Compound & Space group & System & Theory & Remark & Result \\
\hline
ferroelectric LiTaO$_3$ & No. 161 & molybdenum in an interstitial position, Δμ$_i$ = 0 for all elements, relative to the elemental phases & HSE06 hybrid DFT & a lower state may be missing; a hybrid suits this metal reservoir poorly; not checked against measurements & formation energy with Fermi level at valence band top (charge 0) 4.31 eV \\
rhombohedral Sb$_2$Te$_3$ & No. 166 & silicon at the tellurium position, Wyckoff site 3a, coordination number 6 with Sb ligands, mean distance 3.17 Å, optimal growth conditions for this dopant, elemental-referenced chemical potentials -0.02 eV (Si) and -0.22 eV (Te) & r²SCAN+rVV10 with HSE06 band edges & an unsure finite-size correction; not checked against measurements & formation energy with Fermi level at valence band top (charge -2) 1.55 eV; formation energy with Fermi level in mid gap 1.12 eV \\